Within hybrid DFT (HSE06), Pt2B (P63/mmc) (r2SCAN structure) (remark: the lattice has imaginary phonons at 295 K in one or more functionals) is found to have a ballistic conductance per unit area across the (0001) plane of 0.730 ×10¹⁵ S/m², a ballistic conductance per unit area across the (10-10) plane of 0.857 ×10¹⁵ S/m², a ballistic conductance per unit area across the (11-20) plane of 0.882 ×10¹⁵ S/m² and a ballistic conductance per unit area across the (10-11) plane of 0.860 ×10¹⁵ S/m².

The reaction Si-O + NH3 → Si-NH2 + H-O of one molecule with one Si-O bond in a-Al2SiO5 (local environment of one typical 1.66 Å bond: 4 O around the attacked Si, 1 Si and 2 Al around the leaving O, whose remaining bonds make 106° and 116° with that bond) was studied in r2SCAN+rVV10 (remark: this method missed its lab check on reaction energies; a learned potential made the glass; other bonds change too; the search is unsure in glasses with a metal; the attacked bond doesn't fully break), where its ΔG of reaction at 25 °C, 1 bar per gas equals 1.83 eV, its ΔG of reaction at 400 °C, 1 bar per gas equals 2.48 eV and its ΔG of reaction at 900 °C, 1 bar per gas equals 3.30 eV.

Within dielectric-dependent range-separated hybrid r2SCAN, substitutional Sb on the W site in freestanding 2H-WSe2 monolayer (remark: a charge is only barely stable) is found to have a largest stable q (signed) of 1 e and a minimum stable defect charge q_min of -2 e.

The band of the C-H stretch of CH2 bonded to C and N (mixed with the symmetric C-H stretch of CH3 bonded to N; antisymmetric C-H stretch of CH2 bonded to C and N; the lower in wavenumber of 2 such; one mode per cell) at the reacting site after the step Ge-H* + Hf(NEtMe)4 → Ge-Hf(NEtMe)3* + HNEtMe on H-passivated Ge(100)-2×1 surface made up of H–Ge–Ge–H dimers (in-plane cell area of 1.3 nm²) was studied in rev-vdW-DF2 (remark: the product may have lower forms), where its d_avg of the bonds involved in the stretching mode equals 1.111 Å.

TS2 of the aqueous Si(OSiH3)2(OH)-OSiH3 + H2O reaction assisted by H3PO4 (Si–O cleavage, cluster model of SiO2) (3 further explicit waters, etchant at 1 mol/L, associative path; at this point: Si-O breaks and 2 H transfers) was studied in B3LYP-D4/C-PCM, where its Si(central)–O(leaving) bond length equals 1.807 Å and its magnitude of the imaginary wavenumber equals 374 cm-1.

BH2N(CH3)2_ads on molybdenum (110) was studied in detailed balance with unit sticking on rev-vdW-DF2 (remark: this method missed its lab check on binding energies), where its log₁₀ of the desorption rate coefficient in s⁻¹ at 200 °C equals -8.4, its log₁₀ of the desorption rate coefficient in s⁻¹ at 300 °C equals -3.8 and its log₁₀ of the desorption rate coefficient in s⁻¹ at 400 °C equals -0.6.

Within B2GP-PLYP-D3(BJ)//ωB97X-D3(BJ), the gas-phase dissociation MoO(OEt) → MoO + OEt (remark: not checked against measurements; a structure keeps a stray imaginary mode) is found to have an energy required to break the bond at T = 0 K of 4.66 eV.

Within HSE06 on r2SCAN geometries, an O atom (bonded to 2 In and 1 Ga; 2.75 Å from the defect) at interstitial H (charge +1; as a hydroxyl; nearest metals In at 2.6 Å, In at 2.6 Å, In at 2.8 Å, Ga at 3.3 Å and In at 3.3 Å) in amorphous InGaZnO4 (remark: such values missed their lab check; a learned potential made the glass; the sign means little, as η is near 1) is found to have a NQCC C_Q for ¹⁷O of 3.98 MHz.

An O atom (bonded to 2 In and 1 Ga; 2.92 Å from the defect) at interstitial H (charge -1; as H on metal; nearest metals In at 1.7 Å, Zn at 1.9 Å, Ga at 2.3 Å, Ga at 2.9 Å and In at 3.3 Å) in amorphous mixed oxide of indium, gallium and zinc in the atomic proportions 1:3:2 was studied in DFT (r2SCAN) (remark: not checked against measurements; a learned potential made the glass; usually not the lowest form at this charge; without the cell's charged background, about 0.2 eV higher per unit of positive charge; with the core hole its sign may differ), where its O 1s XPS binding energy shift (initial-state approximation) referenced to the mean of all O sites in the defect-free film equals 0.21 eV and its initial-state contribution to the O 1s binding energy shift, referenced to the same atom with no defect present equals 0.16 eV.

Al(C2H5)2Cl/IrAl(110) with mixed Al/Ir termination was studied in rev-vdW-DF2 (remark: this method missed its lab check on binding energies), where its adsorption Gibbs free energy ΔG_ads(T, p) at T = 200 °C and p = 10 Pa, harmonic approximation equals -0.62 eV, its adsorption Gibbs free energy ΔG_ads(T, p) at T = 300 °C and p = 10 Pa, harmonic approximation equals -0.32 eV and its adsorption Gibbs free energy ΔG_ads(T, p) at T = 400 °C and p = 10 Pa, harmonic approximation equals -0.03 eV.

The reaction OH* + BuSH → SBu* + H2O (BuSH = butanethiol) on amorphous TiO2 surface with an OH density of 4.1 nm⁻² (A = 1.46 nm² per cell) was studied in HSE06-D3(BJ)//r2SCAN+rVV10 (remark: r2SCAN+rVV10 missed its lab check on barriers; one patch of a glass that a learned potential made), where its activation barrier relative to the adsorbed state equals 0.40 eV and its energy of the transition state with respect to the separated reactants equals -0.87 eV.

A surface O atom (bonded to H and 2 Al; donating an H bond to O; 2.5 Å below the adsorbate-free surface's top heavy atom) beside reacted AlMe3 (split into C2H6Al (on O) and CH3 (on Al)) on amorphous Al2O3 with 7.2 OH per nm² (coverage 0.90 per nm²) was studied in r2SCAN ΔSCF on r2SCAN+rVV10 geometries (remark: its lab check passed, but had no case like this; one small patch, and a learned potential made the glass; the surface is metastable, as it has a lower form; other products may be lower), where its O 1s XPS binding energy referred to the vacuum level of the surface before adsorption and calibrated to a single measured peak equals 538.19 eV, its O 1s core-level shift with respect to the substrate line equals 2.16 eV, its O 1s core-level shift excluding final-state screening, relative to the same line of the substrate equals 1.56 eV and its final-state contribution to the O 1s core-level shift relative to the substrate peak equals 0.60 eV.